Mg$_{6}$IrPd$_{2}$ (space group P-3m1, No. 164), V$_{Mg}^{0}$ center (next to 3 Ir, 7 Mg and 4 Pd), 36-atom cell | PBEsol | D(E) averaged from about 0.4 eV below to about 0.4 eV above E$_{F}$: 0.357 states/eV per atom
PtS2 (space group Fd-3m), neutral Pt vacancy, 24-atom cell, S-rich | HSE06 (remark: doubtful: the cell, or its vacuum, may be too small for this result) | formation enthalpy: 3.12 eV
ordered InP$_{0.5}$As$_{0.5}$ (space group Cm, No. 8), As$_{In}^{0}$ center (site 2 of 4), 32-atom cell, from the pure elements | SevenNet-l3i5 (machine-learned potential) | formation enthalpy: 1.30 eV
TaPd (100) surface (space group P4/nmm, No. 129), 8.2 Å film | WC (remark: doubtful: it includes the strain energy of another functional's geometry) | specific surface energy: 2.86 J m⁻²
TiPSe (space group Immm), (100) surface, 10.0 Å film | PET-OMAD-S (machine-learned potential) | specific surface energy: 1.22 J m⁻²
Cs$_{2}$LiSb (010) surface (space group Cmcm, No. 63), 8.7 Å film | PBEsol | specific surface energy: 0.29 J m⁻²
ZrVO$_{4}$ (space group P2/c, No. 13), v$_{Zr}^{0}$ center, 24-atom cell, from the pure elements | r²SCAN | formation enthalpy: 8.95 eV
V$_{4}$SnC$_{2}$Se (11-20) surface (space group P-6m2, No. 187), 6.2 Å film | PBEsol | work function φ: 4.25 eV
AsSe$_{2}$, V$_{Se}^{0}$ center (next to 1 As) in a sheet, 30-atom cell | r²SCAN+D3(BJ)-ATM | calculated maximum bandgap in the neighbourhood of the Fermi energy: 1.270 eV | calculated energy gap between occupied and unoccupied states: 1.270 eV
ordered Si$_{0.5}$Ge$_{0.5}$ (space group P1, No. 1) | HSE06 | calculated maximum bandgap in the neighbourhood of the Fermi energy: 1.060 eV | calculated energy gap between occupied and unoccupied states: 1.060 eV; vs lab value: Si0.5Ge0.5 (alloy, amorphous): optical gap = 1.45 eV (film, hydrogenated a-Si,Ge:H, about 50 at.% Ge, glow discharge, Tauc plot)
Cd$_{3}$AlGa$_{2}$Bi$_{3}$Te$_{3}$ (space group Cm, No. 8) | HISS | CdAlBiTe–CdGaBiTe mixing energy (R3m endmembers as reference): 1.398 meV/atom
Zr$_{4}$CrZn$_{3}$ (110) surface (space group P4/mmm, No. 123), 4.6 Å film | HISS | net magnetic moment μ: 0.28 μB per atom
Na$_{2}$ZnSnS$_{4}$ (space group I-42m, No. 121) | LDA | c$_{11}$: 51.81 GPa | c$_{12}$: 49.86 GPa | c$_{13}$: 37.32 GPa | c$_{33}$: 80.64 GPa | c$_{44}$: -0.28 GPa
Hf5TaFe4 (space group P4/mmm), (101) surface, 9.2 Å film | r²SCAN | work function φ: 3.87 eV
Mg$_{8}$Rh$_{2}$Au (space group P-1, No. 2), V$_{Mg}^{0}$ center (next to 1 Au, 6 Mg and 3 Rh), 33-atom cell, from the pure elements | PBEsol | formation enthalpy: 1.10 eV
MgNb$_{2}$S$_{4}$ (space group Pnnm, No. 58) | r²SCAN+SOC | hole conductivity effective mass (directional harmonic mean): 0.526 m₀
Mg$_{2}$Ti$_{4}$CN (space group P-3m1, No. 164), B$_{C}$ center, 1 in 4 | r²SCAN | substitution energy: 1.52 eV
ordered Cd$_{0.8}$Hg$_{0.2}$Se (space group I-4m2, No. 119) | PET-OMat-S (machine-learned potential) | volume: 30.1 Å³/atom
La$_{8}$Ir$_{3}$PdAu$_{4}$ (space group R-3m, No. 166), Pd$_{Au}^{0}$ center (site 1 of 2), 32-atom cell | r²SCAN | D(E) averaged from about 0.4 eV below to about 0.4 eV above E$_{F}$: 0.552 states/eV per atom
Mg$_{3}$Pt$_{12}$Ag (space group P4/mmm, No. 123), V$_{Pt}^{0}$ center (site 3 of 5), 32-atom cell | r²SCAN | mean outward displacement of first-shell atoms from the defect site: -0.021 angstrom | largest host-atom relaxation distance: 0.036 angstrom
Au$_{3}$Sb$_{2}$ (11-20) surface (space group R-3m, No. 166), 5.9 Å film | r²SCAN | calculated VBM–CBM gap: 0.00 eV
NbW2AlN4 (space group P3m1), (11-20) surface, 4.5 Å film | PBEsol | conduction band minimum below the vacuum level: 3.52 eV
Sc$_{2}$Se$_{3}$ (space group P2$_{1}$/m, No. 11) | r²SCAN+D3(BJ)-ATM | enthalpy of formation: -1.96 eV/atom
SrSnF$_{6}$ (001) surface (space group Fm-3m, No. 225), 8.7 Å film | HSE06 | average nearest-neighbor distance ⟨d$_{NN}$⟩: 2.014 angstrom | film thickness t from the outermost nuclear positions: 8.471 angstrom | min. internuclear distance: 1.901 angstrom
HfTiNbN$_{3}$ (11-20) surface (space group P3m1, No. 156), 6.2 Å film | HSE06 | work function φ: 3.15 eV
SnO2 (space group Fd-3m), (001) surface, 9.0 Å film | LDA | conduction band minimum below the vacuum level: 5.59 eV; vs lab value: SnO2 (P42/mnm): electron affinity = 4.8 eV
CaPt$_{2}$GeSi (100) surface (space group P4/nmm, No. 129), 6.4 Å film | rev-vdW-DF2 | work function φ: 4.28 eV
Fe$_{7}$InN$_{2}$ (space group Fm-3m, No. 225), P$_{N}$ center, 1 in 8 | HSE06 | total spin moment m$_{s}$ of the cell: 76.55 Bohr magnetons | maximum local spin moment: 3.289 Bohr magnetons
TiAu$_{3}$Zn$_{2}$ (space group P4/mmm, No. 123) | HSE06 | D(E) averaged from about 0.4 eV below to about 0.4 eV above E$_{F}$: 0.326 states/eV per atom | DOS spin polarization near E$_{F}$: 8.34 % | maximum local spin moment: 0.945 Bohr magnetons
LaCoAs$_{2}$ (space group P4/nmm, No. 129), V$_{Co}^{0}$ center, 32-atom cell | r²SCAN+rVV10 (remark: doubtful) | D(E) averaged from about 0.4 eV below to about 0.4 eV above E$_{F}$: 0.547 states/eV per atom | DOS spin polarization near E$_{F}$: 0.68 % | total spin moment m$_{s}$ of the cell: 4.6 Bohr magnetons | maximum local spin moment: 1.167 Bohr magnetons
Sc4AsSe4 (space group I4/m) | r²SCAN+rVV10 | D(E) averaged from about 0.2 eV below to about 0.2 eV above E$_{F}$: 0.314 states/eV per atom
ZrPd$_{6}$Si$_{4}$ (space group P-6m2, No. 187), Pt$_{Pd}$ center (11-fold site), 1 in 36 | rev-vdW-DF2 | D(E) averaged from about 0.4 eV below to about 0.4 eV above E$_{F}$: 0.399 states/eV per atom